First-principles data

NH2* on Ru/Si-terminated RuSi(110) (CsCl-type), supercell area of 0.97 nm² | rev-vdW-DF2 (remark: not checked against measurements) | adsorbate formation energy averaged over the layer, 14.4 nm⁻², with chemical potentials set by NH3(g) and H2(g) 0.28 eV
4H-SiC (P63mc, hexagonal), Ru(C), 4H, C(k) site, neutral charge state, defect concentration 1×10²⁰ cm⁻³, directionally averaged | PBEsol (partly with r2SCAN force constants) + T-matrix and Boltzmann transport (remark: the same calculation in r2SCAN missed its lab check; from a small supercell, whose images affect the defect strongly) | drop in κ_lat at T = 300 K 66 % | increase in thermal resistivity at 300 K 4.6 m K/kW
α-Al2O3 (R-3c), Er on Al's site, neutral, averaged over directions | r2SCAN + T-matrix and Boltzmann transport (remark: this method missed its lab check; may not be converged in the phonon mesh) | n_defect for a 10% reduction in κ_L at 300 K 1.3e+19 cm⁻³ | n_defect for a 50% reduction in κ_L at 300 K 2.5e+20 cm⁻³
polar orthorhombic (Pca21) Hf0.5Zr0.5O2 with C on 12.5% of the cation sites, relaxed lattice parameters and positions (zero stress), one Hf14Zr14C4O64 SQS, no configurational averaging | r2SCAN+rVV10 (remark: not checked against measurements) | cell parameter a 5.266 angstrom | b lattice parameter 5.030 angstrom | c lattice parameter 5.080 angstrom